At the r2SCAN level, Sr2ZrSnO6 (space group P4/mcc) shows a ΔHf of -3.04 eV/atom. According to rev-vdW-DF2, Ge2OS (space group P-4m2) has a ΔHf of -0.39 eV/atom. At the PBEsol level, Al3GaO6 (space group R3) shows a ΔHf of -2.80 eV/atom. According to r2SCAN, LaYTi2O6 (space group P4/mmm) has a ΔHf of -3.41 eV/atom. According to PET-OMat-S (machine-learned potential), PbCdSnTe3 (space group Cm) has a ΔHf of -0.33 eV/atom. According to LDA, Sr2AlNbO6 (space group P4/mmm) has a ΔHf of -3.41 eV/atom. According to PBE, GeBiGaS4 (space group I-4m2) has a ΔHf of -0.20 eV/atom. According to PBE, InBSeF4 (space group F-43m) has a ΔHf of -1.95 eV/atom. According to PBE+U, TlSbVO4 (space group P4_322) has a ΔHf of -1.68 eV/atom. At the MACE-MPA-0 (machine-learned potential) level, FeSb2 (space group Fmmm) (remark: not the ground state) shows a ΔHf of 0.16 eV/atom. Experimentally, FeSb2 (Pnnm) has a formation enthalpy of -15.1 kJ/mol (298 K). According to LDA, Ge2InSbTe5 (space group P-3m1) (P-3m1 site ordering, fraction of unlike pairs = 0%) has a ΔHf of -0.14 eV/atom. At the r2SCAN level, Ag2PbGeTe4 (space group Ama2) shows a ΔHf of -0.17 eV/atom. At the SCAN level, LiInSe2 (space group P3m1) (remark: doubtful: it includes the strain energy of another functional's geometry) shows a ΔHf of -0.93 eV/atom. At the r2SCAN+SOC level, a 2D form of Zr2S3Se (remark: doubtful: it includes the strain energy of another functional's geometry) shows a ΔHf of -1.75 eV/atom. According to LDA, MnFeCoSi (space group F-43m) has a ΔHf of -0.36 eV/atom. According to RPBE, Sn3GeSi6 (space group R3m) (remark: doubtful: it includes the strain energy of another functional's geometry) has a ΔHf of 0.17 eV/atom. According to r2SCAN+D4, CsKTe (space group F-43m) has a ΔHf of -1.17 eV/atom. According to r2SCAN, W3Re (space group Pm-3n) has a ΔHf of 0.02 eV/atom. At the SCAN level, Na2SnAs2 (space group Ibam) (remark: doubtful: it includes the strain energy of another functional's geometry) shows a ΔHf of -0.38 eV/atom. At the PBE level, SrSnZr2O6 (space group Pmm2) shows a ΔHf of -2.88 eV/atom. According to LDA, LaNiIn2 (space group Cmmm) (remark: doubtful: it includes the strain energy of another functional's geometry) has a ΔHf of -0.46 eV/atom. At the LDA level, Hf4Co7Ge6 (space group Im-3m) (remark: doubtful: it includes the strain energy of another functional's geometry) shows a ΔHf of -0.71 eV/atom. At the LDA level, HfSn2S3Se3 (space group P3m1) shows a ΔHf of -0.76 eV/atom. According to PBEsol, HfSn2SiO8 (space group Pm) has a ΔHf of -2.34 eV/atom.